DFT results

r²SCAN+rVV10 predicts that an unsupported 8-cation-layer (111) slab cleaved from ferroelectric o-HfO₂ (Pca21) (polar axis c, in-plane lattice relaxed, with areas as cut, bare) (remark: not checked against measurements; includes the effect of the field from its faces' net charge) has a surface excess energy per unit area relative to the parent crystal, averaged over both sides of 1.866 J/m^2 and an excess energy over the monoclinic bulk crystal (space group P21/c) of 371.8 meV per cation.

PBEsol on r²SCAN+rVV10 geometries gives an unsupported 2-cation-layer (010) slab cleaved from ferroelectric o-ZrO₂ (Pca21) (polar axis c, with 2 × (O replaced by 2 F) on each face per 27 Å² cell) (remark: not checked against measurements; the film left that phase as it relaxed, and what it became depends on the search) a surface excess energy per unit area, averaged over the top and bottom surfaces and referenced to the crystal and free HF and H₂O at 0 K of -1.333 J/m^2, an energy measured from bulk monoclinic (P21/c) and reservoirs of free HF and H₂O at 0 K of -1063.0 meV per cation and an absolute vacuum-level difference between the two surfaces of 0.00 eV.

r²SCAN on r²SCAN+rVV10 geometries predicts that an unsupported 8-cation-layer (101) slab cleaved from ferroelectric o-Hf₀.₅Zr₀.₅O₂ (Pca21) (polar axis c, Hf and Zr in alternate planes, with 1 × (O replaced by NH) on each face per 37 Å² cell) (remark: not checked against measurements; includes the effect of the field from its faces' net charge) has a surface excess energy per unit area, averaged over the top and bottom surfaces and referenced to the crystal and free NH₃ and H₂O at 0 K of 2.393 J/m^2, an energy measured from bulk monoclinic (P21/c) and reservoirs of free NH₃ and H₂O at 0 K of 741.7 meV per cation and an E_sub per O replaced by NH (referenced to the clean slab, NH₃ consumed, H₂O formed, negative if favored) of 1.015 eV.